According to PBEsol ΔSCF on r2SCAN+rVV10 geometries, a surface Hf atom (bonded to 4 O and 2 F, and to F of the adsorbate; 0.9 Å below the adsorbate-free surface's top heavy atom) beside intact adsorbed MoF6 on (001) facet of monoclinic-phase HfO2, fluorinated to 7.6 bridging F per nm² (at a coverage of 0.95/nm²) (remark: its lab check passed, but had no case like this; one of several forms of this termination; the surface is metastable, as it has a lower form; partly dissociated, with a bond stretched by over 18%; its calibration, in a metal, may not carry over; at best metastable, as a reacted form is lower; less sure for a transition metal in a compound) has a Hf 4f7/2 core-level binding energy (CLBE, from the surface's pre-adsorption vacuum level, aligned to one measured peak) of 22.42 eV.